Formula & Space group & Theory & Result \\
\hline
AgAu6 & P4/mmm, #123 & r²SCAN & calculated bandgap energy 0.00 eV \\
Pb2Ni(PO4)2 & P21/c, #14 & r2SCAN+U & 44 component of the elastic stiffness tensor in Voigt notation 37.0 GPa; 55 component of the elastic stiffness tensor in Voigt notation 28.1 GPa; 66 component of the elastic stiffness tensor in Voigt notation 34.1 GPa; 15 component of the elastic stiffness tensor in Voigt notation 9.1 GPa; 25 component of the elastic stiffness tensor in Voigt notation 9.4 GPa; 35 component of the elastic stiffness tensor in Voigt notation -0.1 GPa \\
Cs3Ta2AsS11 & P21/c, #14 & r2SCAN+rVV10 & average QTAIM atomic volume of Cs 37.6 Å³; average QTAIM atomic volume of Ta 12.1 Å³; average QTAIM atomic volume of As 21.6 Å³; average QTAIM atomic volume of S 28.8 Å³ \\
Nb2Ru4Zn3 & P-3m1, #164 & r²SCAN & real permittivity ε′ at 633 nm 17; Im(ε) at 633 nm 40 \\